First-principles data

formula  space group  method  result
rubidium sodium vanadium fluoride (Rb2NaVF6)  R-3m, #166  r²SCAN+U  EFG Vzz (Rb) 0.34 ×10²¹ V/m²; quadrupole asymmetry parameter for rubidium 0.00; modulus of the rubidium nuclear quadrupole coupling e²Qq/h 1.11 MHz; highest Rb NQR frequency 0.554 MHz; EFG Vzz (Na) -0.018 ×10²¹ V/m²; quadrupole asymmetry parameter for sodium 0.00
ZnAlBS4  I-4, #82  DFT (r2SCAN)  EFG Vzz (Zn) 1.90 ×10²¹ V/m²; quadrupole asymmetry parameter for zinc 0.00; modulus of the zinc nuclear quadrupole coupling e²Qq/h 5.59 MHz; highest Zn NQR frequency 1.68 MHz; EFG Vzz (Al) 0.43 ×10²¹ V/m²; quadrupole asymmetry parameter for aluminum 0.00
Fe2Rh  I4/mmm  DFT (r2SCAN)  EFG Vzz (Fe) -0.07 ×10²¹ V/m²; quadrupole asymmetry parameter for iron 0.00; EFG Vzz (Rh) 1.31 ×10²¹ V/m²; quadrupole asymmetry parameter for rhodium 0.00
V4SnC2Sb  P-6m2, #187  DFT (r2SCAN)  EFG Vzz (Sn) -28.3 ×10²¹ V/m²; quadrupole asymmetry parameter for tin 0.00; EFG Vzz (C) 0.19 ×10²¹ V/m²; quadrupole asymmetry parameter for carbon 0.00; EFG Vzz (Sb) -25.7 ×10²¹ V/m²; quadrupole asymmetry parameter for antimony 0.00
hafnium beryllium boride (HfBeB)  P-6m2, #187  DFT (r2SCAN)  EFG Vzz (Hf) 2.80 ×10²¹ V/m²; quadrupole asymmetry parameter for hafnium 0.00; modulus of the hafnium nuclear quadrupole coupling e²Qq/h 228 MHz; highest Hf NQR frequency 48.9 MHz; EFG Vzz (Be) 0.20 ×10²¹ V/m²; quadrupole asymmetry parameter for beryllium 0.00
La2Au4Ga3Sn  P-4m2  DFT (r2SCAN)  EFG Vzz (La) 5.13 ×10²¹ V/m²; quadrupole asymmetry parameter for lanthanum 0.30; modulus of the lanthanum nuclear quadrupole coupling e²Qq/h 25.6 MHz; highest La NQR frequency 5.43 MHz; EFG Vzz (Sn) -11.7 ×10²¹ V/m²; quadrupole asymmetry parameter for tin 0.00
Fe5CoGa2  Pbam  DFT (r2SCAN)  EFG Vzz (Co) -2.31 ×10²¹ V/m²; quadrupole asymmetry parameter for cobalt 0.42; modulus of the cobalt nuclear quadrupole coupling e²Qq/h 23.4 MHz; highest Co NQR frequency 4.93 MHz; EFG Vzz (Ga) -0.52 ×10²¹ V/m²; quadrupole asymmetry parameter for gallium 0.02
strontium calcium scandium selenide (Sr2CaScSe4)  P2/m, #10  r²SCAN+rVV10  EFG Vzz (Ca) 0.52 ×10²¹ V/m²; quadrupole asymmetry parameter for calcium 0.30; modulus of the calcium nuclear quadrupole coupling e²Qq/h 0.511 MHz; highest Ca NQR frequency 0.108 MHz; EFG Vzz (Sc) -0.21 ×10²¹ V/m²; quadrupole asymmetry parameter for scandium 0.79
rubidium tin oxide (Rb4SnO4)  P-1, #2  DFT (r2SCAN)  EFG Vzz (Sn) -3.39 ×10²¹ V/m²; quadrupole asymmetry parameter for tin 0.73
intermetallic La5Mg4Sn  P4/mmm, #123  DFT (r2SCAN)  EFG Vzz (Sn) -4.33 ×10²¹ V/m²; quadrupole asymmetry parameter for tin 0.00
Pb2Sn3Se6  C2/m  r²SCAN+rVV10  EFG Vzz (Pb) 8.24 ×10²¹ V/m²; quadrupole asymmetry parameter for lead 0.10
PbCl2-type BaBrCl  Pnma, #62  r²SCAN+rVV10  EFG Vzz (Ba) -4.14 ×10²¹ V/m²; quadrupole asymmetry parameter for barium 0.91; modulus of the barium nuclear quadrupole coupling e²Qq/h 23.6 MHz; highest Ba NQR frequency 13.3 MHz; EFG Vzz (Br) 4.32 ×10²¹ V/m²; quadrupole asymmetry parameter for bromine 0.37
intermetallic Nb2W3Mo6  C2/m, #12  DFT (r2SCAN)  EFG Vzz (Nb) 3.02 ×10²¹ V/m²; quadrupole asymmetry parameter for niobium 0.77; modulus of the niobium nuclear quadrupole coupling e²Qq/h 23.4 MHz; highest Nb NQR frequency 3.70 MHz
chromium hafnium sulfide (CrHf3S6)  R-3, #148  DFT (r2SCAN)  EFG Vzz (Cr) -0.41 ×10²¹ V/m²; quadrupole asymmetry parameter for chromium 0.00; modulus of the chromium nuclear quadrupole coupling e²Qq/h 1.47 MHz; highest Cr NQR frequency 0.736 MHz; EFG Vzz (S) 2.59 ×10²¹ V/m²; quadrupole asymmetry parameter for sulfur 0.77
thallium strontium zinc bromide (TlSrZnBr5)  C2/c, #15  r²SCAN+rVV10  EFG Vzz (Zn) -1.12 ×10²¹ V/m²; quadrupole asymmetry parameter for zinc 0.62; modulus of the zinc nuclear quadrupole coupling e²Qq/h 3.30 MHz; highest Zn NQR frequency 0.929 MHz
lithium vanadium selenide (LiV2Se4)  C2/m, #12  DFT (r2SCAN)  EFG Vzz (Li) -0.05 ×10²¹ V/m²; quadrupole asymmetry parameter for lithium 0.89; modulus of the lithium nuclear quadrupole coupling e²Qq/h 0.052 MHz; highest Li NQR frequency 0.029 MHz; EFG Vzz (V) 3.01 ×10²¹ V/m²; quadrupole asymmetry parameter for vanadium 0.87